First-principles data

According to PBEsol, Zr$_{5}$B$_{4}$ (R-3m, rhombohedral) has an atomic volume of 15.6 Å^3/atom. According to SCAN+rVV10, InAuNi (Imma, orthorhombic) (remark: doubtful: it includes the strain energy of another functional's geometry) has a ΔH$_{f}$ of -0.18 eV atom⁻¹. According to r2SCAN, Nb4Cu3 (P6/mmm) has an atomic volume of 15.2 Å^3/atom. According to HSE03, Kr (Fm-3m, cubic) (remark: doubtful) has a m$_{h}$* (harmonic average over directions) of 2.869 m_e. According to rMGGAC, Mg3Zn3S2Se4 (P3m1) has a computed VBM–CBM gap of 3.12 eV. According to PBEsol, Ti3N2O (C2/m) has an atomic volume of 9.4 Å^3/atom. According to PBEsol+DMFT, Ni$_{4}$Rh$_{3}$PdAs$_{2}$P$_{2}$ (Fmm2, orthorhombic) has a computed VBM–CBM gap of 0.00 eV. According to r2SCAN, LiSe8 (Cm) has an atomic volume of 30.7 Å^3/atom. At the CHGNet 0.3.0 (machine-learned potential) level, InTa3Bi5 (P6/mmm) (-1% biaxial strain in the (10-10) plane) shows a strain energy per atom of 0.749 meV atom⁻¹ and a mean in-plane stress σ$_{∥}$ (positive = tensile) of -0.439 GPa. At the MS-PBEl level, Zn$_{4}$CdMgSe$_{6}$ (P3m1, trigonal) (uniaxial strain ∥ [1-100]: -2.25%) shows an effective mass of electrons of 0.12 m_e. At the r2SCAN level, SrHfSe3 (Cmcm) shows a computed smallest valence-to-conduction band gap at the same k-point of 0.869 eV. At the PBEsol level, PtAg15 (P-6m2) shows a D(E) averaged from about 0.4 eV below to about 0.4 eV above E$_{F}$ of 0.306 states/eV per atom. According to PBEsol, ordered Cd$_{0.25}$Hg$_{0.25}$Zn$_{0.5}$Se (Pm, monoclinic) has a bulk elastic modulus of 57 GPa. At the PBEsol level, Cd$_{3}$AsCl$_{3}$ (Pm, monoclinic) shows an isotropic aggregate V$_{S}$ of 1.283 km s⁻¹ and a Debye temperature derived from elastic moduli of 135.6 K. At the PBEsol+DMFT level, In$_{3}$Co$_{4}$Ge (P4/mmm, tetragonal) (at 10 GPa) shows a largest lasting magnetic moment of any d shell in the paramagnetic regime of 0.250 μB, a max. instantaneous d moment of 1.358 μB and a mass enhancement m*/m of 1.512. At the LDA level, ordered W$_{0.75}$Mo$_{0.25}$S$_{2}$ (Imm2, orthorhombic) (at 4 GPa) shows an atomic volume of 16.1 Å^3/atom.